## 4H-silicon carbide (P6_3mc), F interstitial defect next to a Sc dopant on a Si site (F(i)–Sc(Si)), 4H, q = 0, C1 defect symmetry
r2SCAN meta-GGA results
F–C bond length at the defect: 1.428 angstrom
total magnetic moment (spin contribution): 0 Bohr magnetons